Computed values

Formula & Symmetry & Case & Functional & Surface formation energy [J m-2] \\
\hline
ThAl$_{4}$Si$_{2}$ & Cmmm & (131)-oriented surface & r²SCAN & 0.90 \\
NaBrF4 & I4/mcm & (100) surface & r²SCAN+rVV10 & 0.24 \\
VW$_{3}$ & Immm & (011)-oriented surface & r²SCAN & 3.82 \\
Pr2Cu7Al3 & P2/m & (101) surface & r²SCAN & 1.43 \\
angelellite (Fe$_{4}$O$_{3}$(AsO$_{4}$)$_{2}$) & P-1 & (10-1)-oriented surface & r²SCAN+U & 0.81 \\
Ta$_{4}$NiAl & P4/mcc & (110)-oriented surface, non-spin-polarized & r²SCAN & 2.98 \\
Ba$_{2}$BiIrO$_{6}$ & R-3 & (10-11)-oriented surface & r²SCAN & 0.58 \\
calcium metavanadate & C2/m & (110)-oriented surface & r²SCAN & 0.58 \\